First-principles data

polar orthorhombic (Pca21) Hf0.5Zr0.5O2 with Gd on 12.5% of the cation sites and Ta on 12.5% of the cation sites (stress-free, one quasi-random Hf12Zr12Gd4Ta4O64 cell) was studied in GGA-PBEsol (remark: not checked against measurements), where its tr(ε∞)/3 equals 5.37.

monoclinic (P21/c) ZrO2 with Te on 3.12% of the cation sites (stress-free, one quasi-random Zr31TeO64 cell) was studied in GGA-PBEsol (remark: not checked against measurements), where its tr(ε∞)/3 equals 5.38.

Within r²SCAN, cerium-doped HfO2 in the polar Pca2_1 phase, Ce on 25% of cation sites (stress-free, one quasi-random Hf24Ce8O64 cell) (remark: not checked against measurements) is found to have a tr(ε∞)/3 of 5.28.

Within HSE, P42/nmc tetragonal HfO2, Yb on 18.8% of cation sites, compensating O vacancies on 4.69% of O sites (stress-free, one quasi-random Hf26Yb6O61 cell) (remark: not checked against measurements; the tetragonal cell is distorted, and is tetragonal only on average; nearer to cubic than to tetragonal) is found to have a tr(ε∞)/3 of 4.30.

polar orthorhombic (Pca21) Hf0.5Zr0.5O2 with Y on 6.25% of the cation sites, Ti on 3.12% of the cation sites and compensating vacancies on 1.56% of the O sites (stress-free, one quasi-random Zr15Hf14Y2TiO63 cell) was studied in HSE (remark: not checked against measurements), where its tr(ε∞)/3 equals 4.51.

polar orthorhombic HfO2 whose cation sites are 6.25% La and 3.12% Si, with 1.56% of the O sites vacant to compensate (stress-free, one quasi-random Hf29La2SiO63 cell) was studied in GGA-PBEsol (remark: not checked against measurements; a more distorted form of the stress-free polar phase is lower), where its tr(ε∞)/3 equals 5.03.

polar o-Hf0.5Zr0.5O2 with 18.8% of the cations replaced by Cr and 4.69% of the O sites left vacant as compensation (stress-free, one quasi-random Hf13Zr13Cr6O61 cell) was studied in r²SCAN (remark: not checked against measurements), where its tr(ε∞)/3 equals 4.96.

Within LDA, La-V co-doped m-ZrO2 (P21/c), 6.25 cat% La and 6.25 cat% V (stress-free, one quasi-random Zr28La2V2O64 cell) (remark: not checked against measurements) is found to have a tr(ε∞)/3 of 5.51.

tetragonal (P42/nmc) HfO2 with Mg on 3.12% of the cation sites and compensating vacancies on 1.56% of the O sites (stress-free, one quasi-random Hf31MgO63 cell) was studied in r2SCAN+rVV10 (remark: not checked against measurements; the tetragonal cell is distorted, and is tetragonal only on average; the cell is held, and may deform if free), where its tr(ε∞)/3 equals 4.69.

tetragonal (P42/nmc) ZrO2 with Al on 6.25% of the cation sites and compensating vacancies on 1.56% of the O sites (clamped to the polar phase's (111) plane at +3% biaxial strain, in its own lowest orientation, one quasi-random Zr30Al2O63 cell) was studied in r2SCAN+rVV10 (remark: not checked against measurements; the tetragonal cell is distorted, and is tetragonal only on average), where its tr(ε∞)/3 equals 4.89.

polar o-HfO2 with 6.25% of the cations replaced by Eu and 1.56% of the O sites left vacant as compensation (stress-free, one quasi-random Hf30Eu2O63 cell) was studied in HSE (remark: not checked against measurements), where its tr(ε∞)/3 equals 4.38.

the polar orthorhombic Pca21 phase of HfO2 in which aluminum replaces 6.25% of the cations, filling consecutive cation planes normal to c one at a time, and 1.56% of the oxygen atoms are removed for charge balance (stress-free, Hf30Al2O63 cell) was studied in HSE (remark: not checked against measurements), where its tr(ε∞)/3 equals 4.32.

P21/c-phase ZrO2 with 6.25% of cation sites Y, 6.25% of cation sites Ga and 3.12% of O sites vacant to compensate charge (stress-free, one quasi-random Zr28Y2Ga2O62 cell) was studied in GGA-PBEsol (remark: not checked against measurements), where its tr(ε∞)/3 equals 5.12.

Within GGA-PBEsol, monoclinic Hf0.5Zr0.5O2, space group P21/c, doped with scandium (12.5% of cation sites) and containing 3.12% compensating oxygen vacancies (stress-free, one quasi-random Hf14Zr14Sc4O62 cell) (remark: not checked against measurements) is found to have a tr(ε∞)/3 of 5.02.

Within r²SCAN, Ce-doped m-ZrO2 (P21/c), 3.12 cat% Ce (stress-free, one quasi-random Zr31CeO64 cell) (remark: not checked against measurements) is found to have a tr(ε∞)/3 of 4.91.

Within GGA-PBEsol, t-phase ZrO2 (space group P42/nmc) with 3.12 cation% Ga and 3.12 cation% Nb (stress-free, one quasi-random Zr30GaNbO64 cell) (remark: not checked against measurements) is found to have a tr(ε∞)/3 of 5.59.

Within HSE, tetragonal (P42/nmc) Hf0.5Zr0.5O2 with Ti on 9.38% of the cation sites (stress-free, one quasi-random Zr15Hf14Ti3O64 cell) (remark: not checked against measurements; the tetragonal cell is distorted, and is tetragonal only on average) is found to have a tr(ε∞)/3 of 4.61.

tetragonal (P42/nmc) ZrO2 with Al on 12.5% of the cation sites and Mo on 6.25% of the cation sites (stress-free, one quasi-random Zr26Al4Mo2O64 cell) was studied in GGA-PBEsol (remark: not checked against measurements; the tetragonal cell is distorted, and is tetragonal only on average), where its tr(ε∞)/3 equals 5.47.

P42/nmc tetragonal Hf0.5Zr0.5O2, Al on 12.5% of cation sites, compensating O vacancies on 3.12% of O sites (clamped to the polar phase's (111) plane at -2% biaxial strain, in its own lowest orientation, one quasi-random Hf14Zr14Al4O62 cell) was studied in r2SCAN+rVV10 (remark: not checked against measurements; the tetragonal cell is distorted, and is tetragonal only on average), where its tr(ε∞)/3 equals 4.68.

polar orthorhombic (Pca21) Hf0.5Zr0.5O2 with Ga on 6.25% of the cation sites and F on 3.12% of the anion sites (stress-free, one quasi-random Hf15Zr15Ga2O62F2 cell) was studied in GGA-PBEsol (remark: not checked against measurements), where its tr(ε∞)/3 equals 5.21.

Within GGA-PBEsol, monoclinic ZrO2, space group P21/c, doped with aluminum (12.5% of cation sites) and containing 3.12% compensating oxygen vacancies (stress-free, one quasi-random Zr28Al4O62 cell) (remark: not checked against measurements) is found to have a tr(ε∞)/3 of 5.07.

Within LDA, aluminum-doped tetragonal HfO2 (P42/nmc), 6.25% of cation sites, with O vacancies on 1.56% (compensating) plus 1.56% (uncompensated) of O sites (stress-free, one quasi-random Hf30Al2O62 cell) (remark: not checked against measurements; the tetragonal cell is distorted, and is tetragonal only on average; the cell is held, and may deform if free) is found to have a tr(ε∞)/3 of 5.26.

monoclinic (P21/c) ZrO2 with Ce on 12.5% of the cation sites (stress-free, one quasi-random Zr28Ce4O64 cell) was studied in r²SCAN (remark: not checked against measurements), where its tr(ε∞)/3 equals 5.06.

Within HSE, t-phase (P42/nmc) ZrO2 with Al and Ge dopants on 6.25% and 3.12% of the cation sites and compensating vacancies on 1.56% of the O sublattice (stress-free, one quasi-random Zr29Al2GeO63 cell) (remark: not checked against measurements; the tetragonal cell is distorted, and is tetragonal only on average) is found to have a tr(ε∞)/3 of 4.57.

Within r2SCAN+rVV10, P42/nmc tetragonal HfO2 containing 6.25% tin on the metal sites (clamped to the polar phase's (111) plane at 0% biaxial strain, in its own lowest orientation, one quasi-random Hf30Sn2O64 cell) (remark: not checked against measurements; the tetragonal cell is distorted, and is tetragonal only on average) is found to have a tr(ε∞)/3 of 4.71.

t-phase HfO2 (space group P42/nmc) with 6.25 cation% Gd and 6.25 cation% Nb (stress-free, one quasi-random Hf28Gd2Nb2O64 cell) was studied in GGA-PBEsol (remark: not checked against measurements; the tetragonal cell is distorted, and is tetragonal only on average), where its tr(ε∞)/3 equals 5.22.

Within LDA, Si-doped m-Hf0.5Zr0.5O2 (P21/c), 18.8 cat% Si (stress-free, one quasi-random Hf13Zr13Si6O64 cell) (remark: not checked against measurements) is found to have a tr(ε∞)/3 of 4.85.

Within HSE, P42/nmc tetragonal HfO2, Pb on 9.38% of cation sites, compensating O vacancies on 4.69% of O sites (stress-free, one quasi-random Hf29Pb3O61 cell) (remark: not checked against measurements; the tetragonal cell is distorted, and is tetragonal only on average) is found to have a tr(ε∞)/3 of 4.57.

P21/c-phase HfO2 with 6.25% of cation sites Y, 6.25% of cation sites Sc and 3.12% of O sites vacant to compensate charge (stress-free, one quasi-random Hf28Y2Sc2O62 cell) was studied in LDA (remark: not checked against measurements), where its tr(ε∞)/3 equals 4.85.

Within LDA, cation–anion codoped Pca2₁ ZrO2 (Al on 6.25% of cation sites, F on 3.12% of anion sites) (stress-free, one quasi-random Zr30Al2O62F2 cell) (remark: not checked against measurements) is found to have a tr(ε∞)/3 of 5.31.

HfO2 in the monoclinic P21/c phase with Zr on 50% of cation sites, the dopants occupying adjacent cation planes in turn, planes perpendicular to the polar-phase b axis (stress-free, Hf16Zr16O64 cell) was studied in LDA (remark: not checked against measurements), where its tr(ε∞)/3 equals 5.14.

tetragonal (P42/nmc) ZrO2 with Si on 12.5% of the cation sites, with the dopants filling adjacent cation planes in turn, normal to the polar phase's a axis (stress-free, Zr28Si4O64 cell) was studied in LDA (remark: not checked against measurements; the tetragonal cell is distorted, and is tetragonal only on average), where its tr(ε∞)/3 equals 5.27.